First-principles data

Pd2GeSi (Pmn21), (100) surface, 6.9 Å film by PBE → surface energy 1.15 J/m^2
(110)-oriented fcc Co surface, 4.9 Å thick film by EAM (force field) → surface energy 2.28 J/m^2; vs experiment: Co (Fm-3m): mean surface energy 2.282 J/m² (high temperature, near melting point)
(111)-oriented PdAl₂ surface (Fm-3m), 17.2 Å thick film by AM05 (remark: doubtful: it includes the strain energy of another functional's geometry) → surface energy 1.26 J/m^2
Ta3CN2 (Amm2), (010) surface, 4.5 Å film by PBEsol → surface energy 3.87 J/m^2
(100)-oriented Lu₂Al₂GeSi surface (Imm2), 7.9 Å thick film by PBEsol → surface energy 1.22 J/m^2
(110)-oriented B2 GaCo surface (Pm-3m), 8.2 Å thick film by PET-OMat-S (machine-learned potential) → surface energy 1.34 J/m^2
(0001)-oriented rhombohedral LaOF surface, 20.1 Å thick film by r2SCAN → surface energy 0.92 J/m^2
(100)-oriented CuMgS₂ surface (C2/m), 10.0 Å thick film by PBEsol → surface energy 0.50 J/m^2